Calculated properties

Compound	Symmetry	Case	Method	Remark	Substitution energy E_sub [eV]
monoclinic WP2	-	Sn substitutional on P (8-fold site), site fraction 1/24	DFT-HSE06	-	1.89
Ba2CoZnN	P4/mmm	Ga substitutional on Co, site fraction 1/6	optB88-vdW	doubtful: it includes the strain energy of another functional's geometry	0.39
half-Heusler ZrPdGe	-	Nb substitutional on Zr, site fraction 1/8	WC	doubtful: it includes the strain energy of another functional's geometry	1.91
Cu2Ga2S3Te	C2	Pb substitutional on Ga, site fraction 1/8	DFT-PBEsol	-	1.53
Sr2PtNSb	P4/mmm	In substitutional on Sb, site fraction 1/6	r2SCAN+SOC	-	1.40
PtNi3GeSi3	R3	Sb substitutional on Ge, site fraction 1/4	r2SCAN+SOC	doubtful: it includes the strain energy of another functional's geometry	-0.39
ZrPdSi	Pnma	Ti substituting for Zr, 1 in 8	r2SCAN+D3(BJ)-ATM	-	0.67
BaMgBiF	P4/nmm	S substituting for F, 1 in 8	DFT-r2SCAN	-	4.27
InGaPSb	P3m1	As substitutional on Sb, site fraction 1/9	MACE-MPA-0 (machine-learned potential)	-	-0.31
Sr6TaO8	Fm-3m	Pb substitutional on Sr, site fraction 1/12	PET-OMat-S (machine-learned potential)	-	2.49
Sc4TiN4	I4/m	La substituting for Sc, 1 in 16	SevenNet-0 (machine-learned potential)	-	2.60
Pt2CuAl	P4/mmm	Si substitutional on Al, site fraction 1/8	PET-OMAD-S (machine-learned potential)	-	0.99